PET-MAD-S 1.6 (machine-learned potential) gives Hf7ZrSi8 (space group Cm) a ΔEf of -0.88 eV per atom.
PET-MAD-S 1.6 (machine-learned potential) gives NH4At (space group P-43m) a ΔEf of -0.52 eV per atom.
r²SCAN+rVV10 predicts that Ti2Si (space group P6_3/mmc) has a ΔEf of -0.69 eV per atom.
DFT (PBEsol) gives Au8In2Ge (space group Immm) a ΔEf of -0.07 eV per atom.
HSE06 hybrid DFT gives MgSc2Se4 (space group P-42m) a ΔEf of -1.57 eV per atom.
HSE06 hybrid DFT predicts that LaYBi (space group I4/mmm) (remark: doubtful: it includes the strain energy of another functional's geometry) has a ΔEf of -0.81 eV per atom.
MACE-MPA-0 (machine-learned potential) gives Pt4Cu (space group I4/m) a ΔEf of -0.07 eV per atom.
MACE-MPA-0 (machine-learned potential) predicts that Zr4TiZn (space group P4/mmm) (remark: doubtful: it relaxed to a cell whose proportions differ from the given one's by over 8%) has a ΔEf of -0.06 eV per atom.
rSCAN predicts that Pd8TeS (space group P-4) has a ΔEf of -0.20 eV per atom.
MACE-MPA-0 (machine-learned potential) predicts that Sr4SnSiO8 (space group F222) has a ΔEf of -2.80 eV per atom.
PET-MAD-S 1.6 (machine-learned potential) gives Cs2Cd2SPo2 (space group C2/m) a ΔEf of -0.92 eV per atom.
DFT-LDA gives Hf2Ta3VC6 (space group C2/m) (remark: doubtful: it includes the strain energy of another functional's geometry) a ΔEf of -0.78 eV per atom.